## near-interface H interstitial in GeO$_2$/Ge(001), amorphous GeO$_2$ layer, 0.3 Å away from interface 2, bonded to 1 oxygen atom(s) when the charge is +1 and 1 when it is -1
TASK results
remark: one site in one model; shallow levels aren't counted; includes a wider rearrangement of the stack; the H stays a proton, with its electrons on the stack's own atoms
stable charge state at the Ge VBM: 1 e
equilibrium defect charge for the Fermi level at E$_C$ of Ge: -1 e